DFT results

Within ωB97M-V//ωB97X-D3(BJ), the gas-phase dissociation CoMe(CO)2 → Co(CO)2 + CH3 (remark: not checked against measurements; the double hybrid and the other functionals disagree) is found to have a bond dissociation energy D_0 of 1.96 eV.
the reaction InH3(NH3)(g) → InH3(g) + NH3(g) was studied in CCSD(T)//ωB97X-D3(BJ) (remark: not checked against measurements), where its bond dissociation energy D_0 equals 0.73 eV.
the gas-phase dissociation AlH3(PMe3) → AlH2(PMe3) + H was studied in ωB97M-V//ωB97X-D3(BJ) (remark: not checked against measurements), where its bond dissociation energy D_0 equals 3.69 eV.
gas-phase SbFBr fragmenting into SbF and atomic bromine was studied in ωB97M-V//ωB97X-D3(BJ) (remark: not checked against measurements), where its bond dissociation energy D_0 equals 2.72 eV.
Within ωB97M-V//ωB97X-D3(BJ), the gas-phase dissociation 2-C4F8 → CF3CFCF + CF3 (parent molecule: (E)-octafluoro-2-butene) (remark: not checked against measurements) is found to have a bond dissociation energy D_0 of 4.51 eV.
gas-phase GeHF2Cl fragmenting into GeHFCl and atomic fluorine was studied in CCSD(T)//ωB97X-D3(BJ) (remark: not checked against measurements), where its bond dissociation energy D_0 equals 5.49 eV.
the gas-phase dissociation CH3CHF → CH3CF + H (parent molecule: 1-fluoroethyl radical) was studied in CCSD(T)//ωB97X-D3(BJ) (remark: not checked against measurements), where its bond dissociation energy D_0 equals 3.71 eV.
the gas-phase dissociation Co(C2Me2)(CO)(NO) → Co(CO)(NO) + MeC≡CMe (C2Me2: 2-butyne) was studied in PBE0-D3(BJ)//ωB97X-D3(BJ) (remark: not checked against measurements), where its bond dissociation energy D_0 equals 1.72 eV.
the gas-phase dissociation SiMe2(NHMe) → SiMe(NHMe) + CH3 was studied in B2GP-PLYP-D3(BJ)//ωB97X-D3(BJ) (remark: not checked against measurements), where its bond dissociation energy D_0 equals 1.99 eV.
Within B2GP-PLYP-D3(BJ)//ωB97X-D3(BJ), the gas-phase dissociation ZnCl2(NCMe) → ZnCl2 + MeCN (NCMe: acetonitrile) (remark: not checked against measurements) is found to have a bond dissociation energy D_0 of 0.65 eV.
gas-phase RuH4 fragmenting into RuH3 and atomic hydrogen was studied in r²SCAN-D4//ωB97X-D3(BJ) (remark: not checked against measurements), where its bond dissociation energy D_0 equals 2.87 eV.
gas-phase SiH2Br2 fragmenting into SiHBr2 and atomic hydrogen was studied in r²SCAN-D4//ωB97X-D3(BJ) (remark: not checked against measurements), where its bond dissociation energy D_0 equals 3.58 eV.
Within ωB97M-V//ωB97X-D3(BJ), the gas-phase dissociation PH2(OSiMe3) → PH(OSiMe3) + H (remark: not checked against measurements) is found to have a bond dissociation energy D_0 of 3.25 eV.
Within B2GP-PLYP-D3(BJ)//ωB97X-D3(BJ), the gas-phase dissociation HfCl(OMe)2 → HfCl(OMe) + OCH3 (remark: not checked against measurements; the spin-orbit correction may lower a closed shell slightly too much) is found to have a bond dissociation energy D_0 of 5.09 eV.
Within B2GP-PLYP-D3(BJ)//ωB97X-D3(BJ), the dissociation of gaseous RuS into Ru and S atoms (remark: not checked against measurements; an atom's spin-orbit lowering may be too small) is found to have a bond dissociation energy D_0 of 4.08 eV.
Within ωB97M-V//ωB97X-D3(BJ), the gas-phase dissociation BMe2(NCO) → BMe(NCO) + CH3 (remark: not checked against measurements) is found to have a bond dissociation energy D_0 of 4.45 eV.
Within CCSD(T)//ωB97X-D3(BJ), the dissociation of gaseous SbI into Sb and I atoms (remark: not checked against measurements) is found to have a bond dissociation energy D_0 of 1.91 eV.
the gas-phase dissociation BH2Ph → BH2 + Ph was studied in PBE0-D3(BJ)//ωB97X-D3(BJ) (remark: not checked against measurements), where its bond dissociation energy D_0 equals 5.03 eV.
the reaction Ni(C2H4)(CO)2(g) → Ni(C2H4)(CO)(g) + CO(g) was studied in B2GP-PLYP-D3(BJ)//ωB97X-D3(BJ) (remark: not checked against measurements), where its bond dissociation energy D_0 equals 1.84 eV.
the gas-phase dissociation c-C5F10 → C5F9 (SMILES F[C]1C(F)(F)C(F)(F)C(F)(F)C1(F)F) + F (parent molecule: decafluorocyclopentane) was studied in r²SCAN-D4//ωB97X-D3(BJ) (remark: not checked against measurements), where its bond dissociation energy D_0 equals 4.61 eV.
Within B2GP-PLYP-D3(BJ)//ωB97X-D3(BJ), the gas-phase dissociation MeN=CH2 → CH3NCH + H (parent molecule: N-methylmethanimine) (remark: not checked against measurements) is found to have a bond dissociation energy D_0 of 4.00 eV.
the gas-phase dissociation Ni(CO)3(thf) → Ni(CO)2(thf) + CO (thf: tetrahydrofuran) was studied in ωB97M-V//ωB97X-D3(BJ) (remark: not checked against measurements), where its bond dissociation energy D_0 equals 0.93 eV.
the gas-phase dissociation ReO2(OMe) → ReO(OMe) + O was studied in ωB97M-V//ωB97X-D3(BJ) (remark: not checked against measurements), where its bond dissociation energy D_0 equals 6.75 eV.
Within B2GP-PLYP-D3(BJ)//ωB97X-D3(BJ), gas-phase SiHClBr fragmenting into SiClBr and atomic hydrogen (remark: not checked against measurements) is found to have a bond dissociation energy D_0 of 2.00 eV.